Calculations on the band of the Ga-O stretch of OH bonded to Ga (2 modes per cell) at the reacting site after the step O-GaMe2* + H2O → O-GaMe(OH)* + CH4 (earlier: GaMe3 binds at O-H and loses Me as CH4) on amorphous InGaZnO4 with 6.9 OH per nm² (1.2 nm² cell) with r²SCAN+rVV10 (remark: one small patch, and a learned potential made the glass; the product may have lower forms) yield a mean length of the stretching bonds of 1.821 Å and a Cartesian force constant between the bond's two atoms (along the bond) of 16.5 eV/Å².
With rev-vdW-DF2, we obtain for the band of the Hf-O stretch of OH bonded to two Hf (the higher in wavenumber of 2 such; 2 modes per cell) at the reacting site after the step O-HfCl3* + H2O → O-HfCl2(OH)* + HCl (earlier: HfCl4 binds at O-H and loses Cl as HCl) on amorphous HfO2 with 6.7 OH per nm² (1.2 nm² cell) (remark: one small patch, and a learned potential made the glass; the product may have lower forms) a mean length of the stretching bonds of 2.107 Å.
Calculations on the band of the Hf-O stretch of OH bonded to Hf (the higher in wavenumber of 2 such; one mode per cell) at the reacting site before the step Hf-O-H* + SiMe3(NMe2) → Hf-O-SiMe3* + HNMe2 (earlier: HfCl4 binds at O-H and loses Cl as HCl, then H2O replaces the grafted group's Cl with OH, releasing HCl (three times)) on α-cristobalite SiO2(101) with 4.9 single silanols per nm² (1.6 nm² cell) with r²SCAN+rVV10 yield a mean length of the stretching bonds of 1.919 Å and a Cartesian force constant between the bond's two atoms (along the bond) of 24.9 eV/Å².
Calculations on the band of the C-C stretch of CH bonded to two C and Ru (the 3rd highest in wavenumber of 5 such; one mode per cell) at the reacting site after the step RuCp2 → Ru(C5H5)* + C5H5* on pristine Ru(0001) (1.0 nm² cell) with r²SCAN+rVV10 (remark: the product may have lower forms) yield a mean length of the stretching bonds of 1.425 Å and a Cartesian force constant between the bond's two atoms (along the bond) of 27.9 eV/Å².
Calculations on the band of the antisymmetric Hf-N stretch of NH2 bonded to Hf (2 modes per cell) at the reacting site after the step N-HfCl(NH2)2* + NH3 → N-Hf(NH2)3* + HCl (earlier: HfCl4 binds at N-H and loses Cl as HCl, then NH3 replaces the grafted group's Cl with NH2, releasing HCl (twice)) on β-Si3N4(0001) with 6.0 NH2/nm² and 6.0 NH/nm² (1.5 nm² cell) with r²SCAN+rVV10 (remark: the product may have lower forms) yield a mean length of the stretching bonds of 2.103 Å and a Cartesian force constant between the bond's two atoms (along the bond) of 12.9 eV/Å².
With rev-vdW-DF2, we obtain for the band of the antisymmetric N-C stretch of CH3 bonded to N (the highest in wavenumber of 3 such; one mode per cell) at the reacting site after the step Ti(NMe2)4 → Ti(NMe2)3* + NMe2* on pristine Ir(111) (1.0 nm² cell) (remark: the product may have lower forms) a mean length of the stretching bonds of 1.450 Å.
Calculations on the band of the Si-H stretch of SiH bonded to three Si (the lower in wavenumber of 2 such; one mode per cell) at the reacting site after the step GaCl3(g) → GaCl2* + Cl* (at two bonded surface atoms (bare Si and bare Si)) on Si(110) covered with hydrogen except at the reacting site (1.3 nm² cell) with r²SCAN+rVV10 (remark: the product may have lower forms) yield a mean length of the stretching bonds of 1.498 Å and a Cartesian force constant between the bond's two atoms (along the bond) of 15.4 eV/Å².
Calculations on the band of the symmetric N-C stretch of CH3 bonded to N (mixed with the rock of CH3 bonded to N; one mode per cell) at the reacting site after the step SiMe3(NMe2) → SiMe3* + NMe2* on pristine Al(111) (1.1 nm² cell) with rev-vdW-DF2 (remark: the product may have lower forms) yield a mean length of the stretching bonds of 1.452 Å.